Simulation summary

| formula | symmetry | system | method | remark | result |
|---|---|---|---|---|---|
| monoclinic LiAgCu$_{16}$ | C2/m, no. 12 | - | WC | - | N(E) within ~0.4 eV of E$_{F}$ 0.289 states/eV per atom |
| tetragonal BaSrCa$_{2}$Sb$_{2}$O (1 0 0) surface | I4mm, no. 107 | slab thickness = 12.0 Å | DFT-PBEsol | - | E$_{vac}$ − E$_{F}$ 2.97 eV |
| In$_{3}$Ga$_{3}$SSe$_{5}$ | - | substitutional Zn on the Ga site (ZnGa) (next to 1 In, 2 S and 1 Se) in a sheet, sublattice concentration 1/9 | DFT-r2SCAN | - | electron affinity 5.53 eV |
| tetragonal NiPtS$_{2}$ | I4$_{1}$22, no. 98 | - | PET-OMat-S (machine-learned potential) | - | formation energy -0.37 eV per atom |
| NiAgCu4 | P-3m1 | (11-20) surface, 7.8 Å film | HISS | - | net magnetic moment μ 0.16 μ_B/atom |
| trigonal VMo$_{2}$CrN$_{4}$ (11$\bar{2}$0) surface | P3m1, no. 156 | slab thickness = 6.9 Å | GAM | doubtful: it includes the strain energy of another functional's geometry | surface energy 2.14 J m⁻² |
| NdBr3 | Cmcm | sheet, 1 layer | rVV10 | - | valence band maximum below the vacuum level 6.71 eV |
| WRh2Cu | I4/mmm | (100) surface, 7.7 Å film | DFT-HSE06 | - | calculated bandgap 0.00 eV |